Calculated properties

Ba₃SiO₅ (space group No. 140) was studied in r2SCAN+D3(BJ)-ATM, where its theoretical maximum bandgap in the neighbourhood of the Fermi energy equals 4.009 eV and its theoretical energy separation between the highest filled and lowest empty states equals 4.009 eV.
Within r2SCAN, the point defect Nb_W⁰ in Mo₅W₂Nb (space group No. 139) (32-atom cell) is found to have an average DOS within approximately ±0.4 eV of the Fermi level of 0.460 states/eV per atom.
The (100) surface of MgInAl (space group P4/nmm) (10.8 Å film) was studied in LDA (remark: doubtful: it includes the strain energy of another functional's geometry), where its surface energy γ equals 0.71 J/m2.
Neutral antisite vanadium on the Pt sublattice in PtRhV₂ (space group No. 65) (32-atom cell, from the pure elements) was studied in PET-OMat-S (machine-learned potential), where its formation enthalpy equals 1.64 eV.
Within HSE06, the point defect Zr_In⁰ in InAu₃Zr₄ (space group No. 123) (32-atom cell) is found to have an average DOS within approximately ±0.4 eV of the Fermi level of 0.830 states/eV per atom.
Ba2PdAg3Ga4 (space group P-4m2) was studied in optB88-vdW, where its theoretical bandgap equals 0.00 eV.
The (101) surface of MgMo4Ir5 (space group P4/mmm) (11.0 Å film) was studied in HISS, where its average DOS within approximately ±0.2 eV of the Fermi level equals 0.505 states/eV per atom.
Within PBEsol, W substituting for Mo in MoNi5 (space group P-62m) (1 in 6) is found to have a ΔE_sub of -0.12 eV.
Within r2SCAN, Y₃Te₂Se(1 1 0) surface (space group No. 139) (8.9 Å film) is found to have an electron work function of 2.59 eV.
The point defect Pb_Bi in BiLaO₂Te (space group No. 107) (1 in 5) was studied in PBEsol+D3(BJ) (remark: doubtful: it includes the strain energy of another functional's geometry), where its ΔE_sub equals 0.60 eV.
Al₂Ir₃Mo(1 1 0) surface (space group No. 123) (6.1 Å film) was studied in r2SCAN, where its ⟨d_NN⟩ equals 2.554 Å, its vertical distance between the film's topmost and bottommost nuclei equals 4.472 Å and its separation of the closest pair of atoms equals 2.487 Å.
Within r2SCAN+D3(BJ)-ATM, Hg₃S₂Se(0 1 0) surface (space group No. 9) (6.3 Å film) is found to have a surface energy γ of 0.34 J/m2.
The point defect W_Mg in Al₂MgO₄ (space group No. 141) (1 in 4) was studied in PBEsol, where its theoretical maximum bandgap in the neighbourhood of the Fermi energy equals 3.590 eV and its theoretical energy separation between the highest filled and lowest empty states equals 0.000 eV.
The point defect V_Cu⁰ in Al₄InCuO₈ (space group No. 216) (56-atom cell, from the pure elements) was studied in r2SCAN, where its formation enthalpy equals 0.01 eV.
Co₂CsP₂(1 0 0) surface (space group No. 139) (12.7 Å film) was studied in SevenNet-0 (machine-learned potential), where its surface energy γ equals 0.67 J/m2.
RuLaAsO(1 0 0) surface (space group No. 129) (8.2 Å film) was studied in HSE06, where its theoretical bandgap equals 0.00 eV.
A 2D sheet of In₃SeF₇ was studied in TASK, where its theoretical maximum bandgap in the neighbourhood of the Fermi energy equals 4.774 eV and its theoretical energy separation between the highest filled and lowest empty states equals 4.774 eV.
The point defect In_Ge in SrBaGeSe₄ (space group No. 11) (1 in 4) was studied in HSE06, where its theoretical maximum bandgap in the neighbourhood of the Fermi energy equals 2.038 eV and its theoretical energy separation between the highest filled and lowest empty states equals 0.000 eV.
A neutral V-on-Fe antisite in VFePt2 (space group P4/mmm) (32-atom cell) was studied in SOGGA (remark: doubtful), where its average DOS within approximately ±0.4 eV of the Fermi level equals 0.892 states/eV per atom, its spin polarization near the Fermi level equals -50.09 %, its M_tot per cell equals 9.351 Bohr magnetons and its highest spin magnetic moment among all atomic sites equals 2.729 Bohr magnetons.
BiCdSb(112̄0) surface (space group No. 156) (10.6 Å film) was studied in LDA (remark: doubtful), where its average DOS within approximately ±0.2 eV of the Fermi level equals 0.415 states/eV per atom.
A thin film exposing the (110) face of FeCo (about 8 Å thick, with Mn for the outermost Fe) was studied in PBEsol, where its spin polarization near the Fermi level equals -11.81 % and its highest spin magnetic moment among all atomic sites equals 3.235 Bohr magnetons.
MnF2 (space group Pbcn) was studied in HSE06, where its theoretical maximum bandgap in the neighbourhood of the Fermi energy equals 4.865 eV, its theoretical energy separation between the highest filled and lowest empty states equals 4.865 eV and its highest spin magnetic moment among all atomic sites equals 4.444 Bohr magnetons. When MnF2 (rutile, P42/mnm) is measured, the band gap is 9.0 eV and the ordered moment is 5 μB (for Mn).
Sr₂P(0 0 1) surface (space group No. 227) (9.3 Å film) was studied in optB88-vdW, where its electron work function equals 2.66 eV.
Within HSE06, the point defect Ge_C (next to 6 Ti) in Ti₃Ta₂C₅ (space group No. 166) (1 in 20) is found to have an average DOS within approximately ±0.4 eV of the Fermi level of 0.212 states/eV per atom.